| Formula | System | Method | Distance from Co to its nearest bonded Si neighbour [Å] | Largest bonded Co–Si distance [Å] | Bond length between surface Co and adsorbate Zr [Å] |
|---|---|---|---|---|---|
| CoSi$_2$(111) (bare, Si-Co-Si termination) | surface Co atom (bonded to 7 Si, and to Zr of the adsorbate; 0.6 Å below the adsorbate-free surface's top heavy atom; one of 3 alike) beside intact adsorbed Zr(NEtMe)4, adsorbed at an areal density of 0.91/nm² | r2SCAN+rVV10 | 2.27 | 2.34 | 3.23 |